Relaxed structures from a DFT study of Te on Si's site at the 90° Shockley partial in Si (Fd-3m)

They can include metastable forms and reference structures, such as a clean host or a free molecule. Learned potentials proposed many of the starting structures, and made any amorphous part.

The defect in the dipole's cell (Si575Te), relaxed in r2SCAN:
576
Lattice="18.8433 -18.9121 -0.0004 21.0148 18.9121 -0.0003 0 0 15.3992" pbc="T T T"
Si 16.464 -12.987 0.04
Si 23.087 -12.987 0.045
Si 18.677 -12.199 0.036
Si 25.258 -12.151 0.04
Si 11.932 -9.851 0.028
Si 18.642 -9.839 -0.001
Si 7.475 -6.656 0.049
Si 9.705 -5.788 0.046
Si 30.742 3.379 0.048
Si 30.727 5.793 0.034
Si 32.957 6.663 0.041
Si 26.253 9.063 0.001
Si 21.785 9.853 -0.001
Si 28.495 9.858 0.029
Si 15.176 12.165 0.023
Si 21.755 12.213 0.034
Si 17.349 12.999 0.03
Si 23.97 13.001 0.045
Si 21.011 -16.149 0.095
Si 16.567 -15.346 0.076
Si 9.694 -3.372 0.068
Si 31.857 -2.947 0.062
Si 5.07 -2.747 0.104
Si 37.989 -0.389 0.148
Si 35.375 2.758 0.081
Si 8.645 2.9 0.13
Si 4.343 3.571 0.099
Si 17.259 15.35 0.075
Si 23.874 15.36 0.084
Si 19.433 16.162 0.082
Si 2.489 0.405 0.179
Si 35.75 0.407 0.186
Si 31.553 -0.654 0.344
Si 4.743 -0.391 0.254
Si 9.087 0.621 0.532
Si 29.423 -0.615 1.399
Si 11.354 0.63 1.428
Si 15.732 -0.396 1.698
Si 24.629 0.402 1.73
Si 13.145 -3.475 1.827
Si 19.889 -3.545 1.837
Si 26.481 -3.533 1.822
Si 28.713 -2.841 1.782
Si 15.443 -2.742 1.825
Si 22.125 -2.742 1.831
Si 22.372 -0.389 1.778
Si 17.99 0.395 1.766
Si 18.277 2.744 1.824
Si 11.772 2.912 1.787
Si 27.261 3.511 1.815
Si 13.986 3.598 1.808
Si 20.512 3.552 1.84
Si 14.051 5.936 1.845
Si 15.294 -9.841 1.926
Si 21.954 -9.836 1.921
Si 28.522 -9.791 1.87
Si 17.525 -9.057 1.918
Si 24.151 -9.022 1.912
Si 30.742 -6.78 1.861
Si 17.555 -6.694 1.879
Si 24.179 -6.674 1.878
Si 13.083 -5.855 1.88
Si 19.787 -5.904 1.873
Si 26.388 -5.885 1.861
Si 24.964 2.75 1.854
Si 20.626 5.911 1.874
Si 27.336 5.887 1.884
Si 29.603 6.63 1.948
Si 16.257 6.703 1.869
Si 22.859 6.704 1.885
Si 9.686 6.804 1.864
Si 16.282 9.047 1.904
Si 22.896 9.066 1.919
Si 11.906 9.816 1.866
Si 18.478 9.854 1.915
Si 25.128 9.851 1.93
Si 17.702 -16.141 2.011
Si 19.898 -15.346 2.012
Si 13.098 -13.025 1.969
Si 19.792 -12.99 1.968
Si 15.323 -12.212 1.96
Si 21.989 -12.192 1.963
Si 10.816 -9.026 1.954
Si 10.826 -6.622 1.958
Si 32.928 -5.987 1.957
Si 6.319 -5.886 1.98
Si 32.884 -3.661 2.014
Si 6.246 -3.513 2.017
Si 35.011 -2.758 2.006
Si 8.466 -2.648 2.029
Si 31.973 2.634 1.984
Si 5.44 2.771 2.035
Si 34.189 3.514 1.995
Si 7.567 3.665 2.042
Si 7.508 5.997 1.97
Si 29.612 9.035 1.954
Si 18.445 12.208 1.952
Si 25.106 12.221 1.965
Si 20.642 13.004 1.963
Si 20.542 15.36 2.004
Si 22.738 16.154 2.016
Si 1.422 -0.397 2.098
Si 34.711 -0.401 2.132
Si 39.033 0.412 2.084
Si 5.808 0.423 2.205
Si 32.45 0.305 2.252
Si 8.086 -0.31 2.391
Si 12.367 -0.304 3.423
Te 27.814 0.333 3.444
Si 14.659 0.405 3.598
Si 29.657 -3.741 3.733
Si 12.022 -2.647 3.743
Si 19.057 -0.401 3.701
Si 21.304 0.411 3.713
Si 14.992 2.749 3.724
Si 10.772 3.761 3.738
Si 18.633 -9.848 3.848
Si 25.227 -9.82 3.842
Si 14.169 -9.051 3.848
Si 20.846 -9.058 3.841
Si 27.422 -9.042 3.796
Si 14.195 -6.67 3.809
Si 20.867 -6.705 3.805
Si 27.427 -6.721 3.784
Si 29.645 -6.047 3.777
Si 16.448 -5.904 3.799
Si 23.078 -5.912 3.799
Si 23.156 -3.565 3.767
Si 16.544 -3.542 3.757
Si 18.804 -2.754 3.76
Si 25.376 -2.806 3.755
Si 25.349 -0.47 3.763
Si 21.59 2.76 3.765
Si 28.394 2.885 3.796
Si 17.213 3.539 3.752
Si 23.85 3.556 3.772
Si 17.321 5.895 3.789
Si 23.963 5.918 3.808
Si 10.779 6.066 3.776
Si 12.998 6.742 3.775
Si 19.535 6.7 3.803
Si 26.217 6.685 3.818
Si 13.004 9.062 3.792
Si 19.571 9.058 3.837
Si 15.202 9.833 3.835
Si 21.785 9.853 3.849
Si 21.01 -16.151 3.946
Si 16.558 -15.352 3.928
Si 16.457 -12.993 3.891
Si 23.085 -12.989 3.894
Si 18.671 -12.206 3.887
Si 25.256 -12.154 3.889
Si 11.93 -9.851 3.878
Si 7.475 -6.657 3.899
Si 9.705 -5.789 3.895
Si 9.695 -3.373 3.917
Si 31.777 -2.866 3.925
Si 35.365 2.751 3.934
Si 30.774 3.38 3.899
Si 4.342 3.57 3.949
Si 30.722 5.801 3.886
Si 32.957 6.662 3.889
Si 26.252 9.064 3.853
Si 28.495 9.856 3.88
Si 15.175 12.165 3.877
Si 21.755 12.213 3.884
Si 17.347 13.001 3.882
Si 23.97 13.001 3.895
Si 17.253 15.353 3.926
Si 23.875 15.36 3.935
Si 19.429 16.161 3.936
Si 5.07 -2.747 3.954
Si 37.969 -0.392 4.018
Si 2.487 0.404 4.033
Si 8.646 2.9 3.979
Si 4.743 -0.391 4.106
Si 35.719 0.4 4.064
Si 31.289 -0.573 4.151
Si 9.091 0.621 4.381
Si 11.357 0.63 5.278
Si 29.114 -0.611 5.442
Si 28.628 -2.904 5.632
Si 15.73 -0.397 5.55
Si 17.987 0.394 5.622
Si 11.774 2.912 5.637
Si 28.521 -9.792 5.718
Si 30.741 -6.785 5.707
Si 17.551 -6.697 5.731
Si 24.156 -6.698 5.729
Si 13.082 -5.857 5.73
Si 19.782 -5.907 5.727
Si 26.363 -5.931 5.708
Si 26.416 -3.593 5.69
Si 13.144 -3.476 5.677
Si 19.881 -3.548 5.694
Si 15.443 -2.744 5.676
Si 22.112 -2.743 5.694
Si 22.297 -0.384 5.676
Si 24.511 0.44 5.708
Si 18.275 2.742 5.676
Si 24.93 2.771 5.705
Si 27.231 3.525 5.745
Si 13.988 3.597 5.658
Si 20.509 3.551 5.694
Si 14.052 5.935 5.695
Si 20.625 5.91 5.725
Si 16.258 6.702 5.719
Si 22.857 6.704 5.738
Si 9.686 6.803 5.713
Si 11.906 9.811 5.714
Si 13.09 -13.025 5.822
Si 19.787 -12.995 5.818
Si 15.317 -12.215 5.81
Si 21.984 -12.2 5.814
Si 15.291 -9.844 5.777
Si 21.944 -9.846 5.772
Si 17.522 -9.06 5.769
Si 10.814 -9.028 5.805
Si 24.14 -9.04 5.763
Si 10.826 -6.623 5.809
Si 32.915 -5.967 5.795
Si 6.32 -5.886 5.829
Si 32.855 -3.63 5.846
Si 34.182 3.513 5.848
Si 27.323 5.897 5.753
Si 7.509 5.996 5.819
Si 29.595 6.625 5.807
Si 16.283 9.045 5.754
Si 29.609 9.032 5.806
Si 22.897 9.066 5.77
Si 18.478 9.854 5.765
Si 25.128 9.852 5.782
Si 18.444 12.208 5.802
Si 25.108 12.221 5.814
Si 20.642 13.003 5.814
Si 17.698 -16.144 5.861
Si 19.894 -15.35 5.862
Si 6.249 -3.514 5.866
Si 34.992 -2.757 5.854
Si 8.468 -2.648 5.878
Si 39.029 0.409 5.94
Si 31.96 2.641 5.862
Si 5.441 2.77 5.884
Si 7.568 3.665 5.891
Si 20.541 15.359 5.854
Si 22.737 16.153 5.867
Si 1.42 -0.399 5.952
Si 34.606 -0.413 5.983
Si 32.297 0.281 6.081
Si 5.812 0.423 6.053
Si 8.089 -0.31 6.239
Si 12.368 -0.304 7.274
Si 27.95 0.331 7.32
Si 25.683 -0.395 7.525
Si 14.66 0.405 7.452
Si 27.422 -9.05 7.647
Si 27.423 -6.731 7.634
Si 29.642 -6.053 7.619
Si 23.09 -5.891 7.65
Si 29.646 -3.749 7.581
Si 16.54 -3.544 7.61
Si 23.184 -3.536 7.62
Si 18.797 -2.756 7.617
Si 25.401 -2.743 7.603
Si 12.023 -2.647 7.594
Si 19.03 -0.402 7.572
Si 21.263 0.415 7.604
Si 14.992 2.748 7.576
Si 28.381 2.66 7.623
Si 21.584 2.763 7.624
Si 17.214 3.536 7.604
Si 23.844 3.561 7.64
Si 10.772 3.761 7.587
Si 17.322 5.891 7.638
Si 10.779 6.067 7.626
Si 12.998 6.742 7.624
Si 13.002 9.062 7.641
Si 16.455 -12.993 7.741
Si 23.085 -12.991 7.744
Si 18.671 -12.205 7.736
Si 25.256 -12.157 7.739
Si 11.927 -9.855 7.729
Si 18.636 -9.845 7.699
Si 25.225 -9.824 7.692
Si 14.166 -9.053 7.698
Si 20.85 -9.052 7.692
Si 7.476 -6.656 7.749
Si 14.192 -6.672 7.66
Si 20.877 -6.694 7.656
Si 16.445 -5.907 7.651
Si 9.706 -5.789 7.746
Si 30.715 5.788 7.74
Si 23.959 5.922 7.665
Si 19.536 6.699 7.654
Si 26.211 6.695 7.683
Si 32.947 6.657 7.742
Si 19.572 9.057 7.685
Si 26.251 9.07 7.708
Si 15.198 9.84 7.678
Si 21.786 9.851 7.699
Si 28.495 9.857 7.732
Si 15.168 12.175 7.715
Si 21.758 12.211 7.733
Si 17.343 13.003 7.729
Si 23.972 12.999 7.745
Si 21.011 -16.151 7.794
Si 16.556 -15.352 7.777
Si 9.696 -3.373 7.767
Si 31.774 -2.883 7.789
Si 5.073 -2.748 7.803
Si 35.359 2.752 7.785
Si 8.646 2.9 7.829
Si 30.724 3.37 7.751
Si 4.343 3.569 7.798
Si 17.245 15.356 7.773
Si 23.878 15.359 7.783
Si 19.423 16.161 7.783
Si 37.939 -0.394 7.858
Si 2.496 0.405 7.879
Si 35.67 0.393 7.898
Si 4.749 -0.391 7.953
Si 31.296 -0.602 8.118
Si 9.09 0.622 8.231
Si 29.048 -0.608 9.131
Si 11.355 0.631 9.127
Si 15.723 -0.397 9.41
Si 26.432 -3.583 9.525
Si 13.143 -3.476 9.528
Si 19.891 -3.544 9.544
Si 28.647 -2.894 9.483
Si 15.441 -2.744 9.53
Si 22.125 -2.737 9.543
Si 22.382 -0.386 9.498
Si 17.977 0.396 9.49
Si 24.638 0.409 9.471
Si 18.273 2.744 9.531
Si 24.959 2.753 9.549
Si 11.773 2.913 9.487
Si 13.987 3.597 9.508
Si 14.051 5.935 9.545
Si 15.293 -9.842 9.627
Si 21.947 -9.843 9.621
Si 28.521 -9.795 9.57
Si 17.524 -9.057 9.619
Si 24.143 -9.036 9.613
Si 30.738 -6.783 9.557
Si 17.555 -6.694 9.581
Si 24.163 -6.692 9.577
Si 32.919 -5.98 9.646
Si 13.082 -5.856 9.581
Si 19.787 -5.903 9.577
Si 26.369 -5.921 9.555
Si 27.261 3.488 9.553
Si 20.508 3.553 9.552
Si 20.624 5.912 9.579
Si 27.333 5.867 9.592
Si 16.258 6.701 9.564
Si 22.856 6.706 9.594
Si 9.687 6.802 9.563
Si 16.284 9.043 9.595
Si 22.896 9.068 9.623
Si 11.904 9.812 9.564
Si 18.479 9.853 9.612
Si 25.127 9.854 9.637
Si 18.446 12.207 9.647
Si 17.7 -16.142 9.708
Si 19.896 -15.348 9.71
Si 13.091 -13.021 9.671
Si 19.789 -12.993 9.667
Si 15.318 -12.212 9.66
Si 21.986 -12.197 9.663
Si 10.814 -9.028 9.655
Si 10.825 -6.623 9.659
Si 6.32 -5.886 9.679
Si 32.86 -3.648 9.701
Si 6.248 -3.514 9.716
Si 34.992 -2.76 9.707
Si 8.468 -2.648 9.728
Si 31.957 2.652 9.706
Si 5.441 2.77 9.734
Si 34.181 3.518 9.698
Si 7.568 3.664 9.741
Si 7.508 5.995 9.67
Si 29.595 6.626 9.656
Si 29.609 9.031 9.656
Si 25.107 12.223 9.667
Si 20.643 13.002 9.66
Si 20.544 15.358 9.698
Si 22.739 16.153 9.712
Si 1.421 -0.399 9.788
Si 39.03 0.41 9.768
Si 34.617 -0.414 9.853
Si 5.813 0.423 9.903
Si 32.322 0.304 9.997
Si 8.09 -0.31 10.089
Si 12.36 -0.304 11.126
Si 28.055 0.312 11.155
Si 25.757 -0.392 11.35
Si 14.648 0.407 11.304
Si 29.656 -3.739 11.433
Si 25.429 -2.736 11.447
Si 12.019 -2.647 11.444
Si 19.073 -0.4 11.413
Si 21.331 0.408 11.433
Si 14.989 2.75 11.427
Si 10.771 3.761 11.438
Si 18.64 -9.841 11.548
Si 25.228 -9.82 11.542
Si 14.169 -9.05 11.548
Si 20.855 -9.047 11.541
Si 27.424 -9.043 11.497
Si 14.196 -6.669 11.51
Si 20.885 -6.689 11.505
Si 27.428 -6.723 11.483
Si 29.647 -6.045 11.471
Si 16.45 -5.903 11.501
Si 23.1 -5.884 11.499
Si 16.546 -3.54 11.46
Si 23.205 -3.527 11.466
Si 18.807 -2.752 11.465
Si 28.399 2.655 11.459
Si 21.602 2.76 11.47
Si 17.21 3.542 11.456
Si 23.864 3.549 11.48
Si 17.319 5.898 11.489
Si 23.968 5.911 11.511
Si 10.778 6.067 11.477
Si 12.997 6.742 11.474
Si 19.533 6.702 11.505
Si 26.223 6.677 11.522
Si 13.003 9.062 11.49
Si 19.57 9.06 11.536
Si 15.204 9.824 11.523
Si 21.012 -16.15 11.642
Si 16.563 -15.347 11.626
Si 16.461 -12.988 11.589
Si 23.086 -12.989 11.594
Si 18.675 -12.2 11.586
Si 25.257 -12.154 11.589
Si 11.93 -9.851 11.578
Si 7.474 -6.657 11.599
Si 9.704 -5.79 11.596
Si 9.693 -3.373 11.618
Si 31.793 -2.895 11.645
Si 35.368 2.758 11.631
Si 30.734 3.378 11.601
Si 4.343 3.57 11.647
Si 30.721 5.794 11.589
Si 32.952 6.663 11.592
Si 26.254 9.058 11.555
Si 21.785 9.853 11.55
Si 28.494 9.856 11.581
Si 15.181 12.153 11.556
Si 21.756 12.213 11.583
Si 17.35 12.997 11.576
Si 23.97 13.002 11.594
Si 17.261 15.35 11.616
Si 23.875 15.361 11.632
Si 19.434 16.16 11.627
Si 5.071 -2.747 11.652
Si 37.975 -0.392 11.696
Si 2.492 0.405 11.722
Si 35.727 0.405 11.733
Si 8.645 2.9 11.679
Si 4.746 -0.391 11.8
Si 31.348 -0.614 12.01
Si 9.086 0.622 12.083
Si 29.098 -0.6 13.015
Si 11.351 0.631 12.98
Si 15.728 -0.396 13.25
Si 28.671 -2.884 13.342
Si 22.432 -0.384 13.346
Si 17.987 0.396 13.319
Si 24.711 0.402 13.321
Si 11.771 2.912 13.338
Si 28.521 -9.789 13.421
Si 30.744 -6.783 13.405
Si 17.561 -6.69 13.43
Si 24.171 -6.686 13.427
Si 13.082 -5.856 13.43
Si 19.794 -5.898 13.426
Si 26.378 -5.912 13.406
Si 26.452 -3.573 13.375
Si 13.143 -3.475 13.377
Si 19.902 -3.539 13.391
Si 15.441 -2.742 13.376
Si 22.141 -2.732 13.388
Si 18.277 2.745 13.376
Si 24.979 2.75 13.396
Si 27.279 3.479 13.398
Si 13.985 3.599 13.358
Si 20.514 3.552 13.394
Si 14.05 5.938 13.396
Si 20.626 5.911 13.425
Si 27.342 5.86 13.439
Si 16.256 6.705 13.418
Si 22.86 6.7 13.438
Si 9.685 6.806 13.414
Si 11.906 9.813 13.413
Si 13.101 -13.014 13.519
Si 19.792 -12.991 13.516
Si 15.326 -12.206 13.51
Si 21.988 -12.194 13.512
Si 15.298 -9.837 13.477
Si 21.951 -9.84 13.471
Si 17.529 -9.053 13.468
Si 10.815 -9.027 13.505
Si 24.147 -9.03 13.463
Si 10.826 -6.622 13.509
Si 32.936 -6.011 13.484
Si 6.319 -5.886 13.529
Si 32.904 -3.691 13.527
Si 35.018 -2.766 13.548
Si 34.196 3.528 13.547
Si 7.508 5.997 13.52
Si 29.599 6.628 13.504
Si 16.282 9.047 13.451
Si 29.611 9.033 13.505
Si 22.897 9.064 13.471
Si 18.478 9.854 13.464
Si 25.128 9.852 13.48
Si 18.445 12.207 13.499
Si 25.106 12.222 13.514
Si 20.643 13.004 13.511
Si 20.543 15.359 13.55
Si 17.704 -16.14 13.557
Si 19.899 -15.346 13.559
Si 6.246 -3.513 13.566
Si 8.466 -2.648 13.578
Si 1.429 -0.397 13.639
Si 39.044 0.413 13.619
Si 31.978 2.662 13.55
Si 5.439 2.771 13.584
Si 7.567 3.665 13.591
Si 22.739 16.154 13.563
Si 34.697 -0.411 13.676
Si 32.446 0.331 13.801
Si 5.807 0.423 13.753
Si 8.084 -0.311 13.94
Si 12.365 -0.304 14.973
Si 28.142 0.293 15.067
Si 14.656 0.406 15.149
Si 19.063 -0.401 15.247
Si 25.815 -0.397 15.228
Si 27.425 -9.034 15.35
Si 27.435 -6.711 15.337
Si 29.657 -6.039 15.322
Si 16.449 -5.903 15.348
Si 23.104 -5.881 15.348
Si 29.69 -3.731 15.282
Si 16.545 -3.541 15.306
Si 23.211 -3.525 15.315
Si 18.805 -2.752 15.308
Si 25.437 -2.732 15.295
Si 12.021 -2.647 15.293
Si 21.315 0.408 15.252
Si 28.417 2.65 15.312
Si 14.991 2.75 15.274
Si 21.602 2.758 15.315
Si 17.212 3.54 15.302
Si 23.868 3.544 15.322
Si 10.77 3.762 15.288
Si 17.32 5.896 15.339
Si 10.778 6.067 15.326
Si 12.997 6.745 15.325
Si 13.002 9.065 15.342
Si 25.231 -9.816 15.392
Si 14.17 -9.049 15.397
Si 20.857 -9.045 15.391
Si 14.196 -6.669 15.359
Si 20.889 -6.687 15.355
Si 23.968 5.909 15.359
Si 19.535 6.701 15.352
Si 26.221 6.684 15.36
Si 19.57 9.059 15.386
Si 15.202 9.833 15.382
